Simulation summary

According to rev-vdW-DF2, an ordered monolayer of the alkyne C20H38 (R-C≡CH → RCC* + ½ H2, R = octadecyl) on clean Cu(111) (1-molecule cell, 3.64 molecules/nm²) (remark: this kind of calculation missed its lab check) has a monolayer height, measured from the uncoated surface's highest atom to the molecules' highest atom with H omitted of 16.5 Å.

At the rev-vdW-DF2 level, an ordered monolayer of the thiol C11H24OS (R-SH → RS* + H*, R = 11-hydroxyundecyl, H* on a surface anion) on alpha-phase Al2O3 with a clean exposed (0001) plane (2-molecule cell, 3.41 molecules/nm²) (remark: this kind of calculation missed its lab check) shows a monolayer height, measured from the uncoated surface's highest atom to the molecules' highest atom with H omitted of 11.4 Å.

At the rev-vdW-DF2 level, an ordered monolayer of the sulfonic acid C8H18O3S (R-SO3H → RSO3* + ½ H2, R = octyl) on clean Mo(110) (1-molecule cell, 4.77 molecules/nm²) (remark: this kind of calculation missed its lab check) shows a monolayer height, measured from the uncoated surface's highest atom to the molecules' highest atom with H omitted of 11.5 Å.

According to rev-vdW-DF2, an ordered monolayer of the phosphonic acid C11H25O3P (R-PO(OH)2 → RPO3H* + H*, R = undecyl, H* on a surface anion) on clean monoclinic HfO2(001) (2-molecule cell, 2.53 molecules/nm²) (remark: this kind of calculation missed its lab check; protons moved, so the layer isn't quite the equation's product; includes a rearrangement of the surface) has a monolayer height, measured from the uncoated surface's highest atom to the molecules' highest atom with H omitted of 8.4 Å.

At the rev-vdW-DF2 level, an ordered monolayer of the thiol C2H6S (R-SH → RS* + ½ H2, R = ethyl) on clean Ni(111) (1-molecule cell, 3.85 molecules/nm²) (remark: this kind of calculation missed its lab check) shows a monolayer height, measured from the uncoated surface's highest atom to the molecules' highest atom with H omitted of 3.4 Å.

At the rev-vdW-DF2 level, an ordered monolayer of the phosphonic acid C8H19O3P (R-PO(OH)2 → RPO3H* + ½ H2, R = octyl) on unfunctionalized TiN(100) (2-molecule cell, 3.2 molecules/nm²) (remark: this kind of calculation missed its lab check) shows a monolayer height, measured from the uncoated surface's highest atom to the molecules' highest atom with H omitted of 9.2 Å.

According to rev-vdW-DF2, an ordered monolayer of the silanetriol C12H28O3Si (O-H* + R-Si(OH)3 → O-Si(OH)2R* + H2O, R = dodecyl) on α-quartz SiO2(0001) with a surface concentration of geminal silanols of 9.7 × 10¹⁴ cm⁻² (1-molecule cell, 4.87 molecules/nm²) (remark: this kind of calculation missed its lab check; the silanes aren't cross-linked; includes a rearrangement of the surface) has a monolayer height, measured from the uncoated surface's highest atom to the molecules' highest atom with H omitted of 14.5 Å.

At the rev-vdW-DF2 level, an ordered monolayer of the sulfonic acid C4H10O3S (R-SO3H → RSO3* + H*, R = butyl, H* on a surface anion) on bare Cu2O(111) (3.23 molecules per nm², 1 per cell) (remark: this kind of calculation missed its lab check; a non-stoichiometric surface may be more stable; includes a rearrangement of the surface) shows a monolayer height, measured from the uncoated surface's highest atom to the molecules' highest atom with H omitted of 5.3 Å.

At the rev-vdW-DF2 level, an ordered monolayer of the carboxylic acid C13H10O2 (R-COOH → RCOO* + ½ H2, R = biphenyl-4-yl) on clean Ru(0001) (1-molecule cell, 3.17 molecules/nm²) (remark: this kind of calculation missed its lab check) shows a monolayer height, measured from the uncoated surface's highest atom to the molecules' highest atom with H omitted of 9.4 Å.

At the rev-vdW-DF2 level, an ordered monolayer of the thiol C8H18S (R-SH → RS* + ½ H2, R = octyl) on clean Ag(111) (1-molecule cell, 4.63 molecules/nm²) (remark: this kind of calculation missed its lab check; without the metal adatoms that real thiolates bind) shows a monolayer height, measured from the uncoated surface's highest atom to the molecules' highest atom with H omitted of 10.5 Å.

According to rev-vdW-DF2, an ordered monolayer of the thiol C6H6S (R-SH → RS* + H*, R = phenyl, H* on a surface anion) on bare monoclinic WO3(001) (3.69 molecules per nm², 2 per cell) (remark: this kind of calculation missed its lab check; protons moved, so the layer isn't quite the equation's product) has a monolayer height, measured from the uncoated surface's highest atom to the molecules' highest atom with H omitted of 3.6 Å.

According to rev-vdW-DF2, an ordered monolayer of the thiol C11H25NS (R-SH → RS* + ½ H2, R = 11-aminoundecyl) on clean Au(111) (2-molecule cell, 3.92 molecules/nm²) (remark: this kind of calculation missed its lab check; without the metal adatoms that real thiolates bind; without the herringbone reconstruction) has a monolayer height, measured from the uncoated surface's highest atom to the molecules' highest atom with H omitted of 12.5 Å.

At the rev-vdW-DF2 level, an ordered monolayer of the amine C4H11N (R-NH2 → RNH2*, R = butyl) on clean monoclinic ZrO2(-111) (2-molecule cell, 4.51 molecules/nm²) (remark: this kind of calculation missed its lab check) shows a monolayer height, measured from the uncoated surface's highest atom to the molecules' highest atom with H omitted of 5.8 Å.

According to rev-vdW-DF2, an ordered monolayer of the alkyne C14H26 (Si-H* + R-C≡CH → Si-CH=CHR*, R = dodecyl) on Si(111), with one H on each top Si atom (5.21 molecules per nm², 2 per cell) (remark: this kind of calculation missed its lab check) has a monolayer height, measured from the uncoated surface's highest atom to the molecules' highest atom with H omitted of 14.6 Å.

According to rev-vdW-DF2, an ordered monolayer of the amine C18H39N (R-NH2 → RNH2*, R = octadecyl) on bare anatase TiO2(101) slab (2-molecule cell, 3.45 molecules/nm²) (remark: this kind of calculation missed its lab check) has a monolayer height, measured from the uncoated surface's highest atom to the molecules' highest atom with H omitted of 15.4 Å.

At the rev-vdW-DF2 level, an ordered monolayer of the sulfonic acid C10H5F17O3S (R-SO3H → RSO3* + ½ H2, R = 1H,1H,2H,2H-perfluorodecyl) on clean W(110) (1-molecule cell, 3.54 molecules/nm²) (remark: this kind of calculation missed its lab check) shows a monolayer height, measured from the uncoated surface's highest atom to the molecules' highest atom with H omitted of 15.4 Å.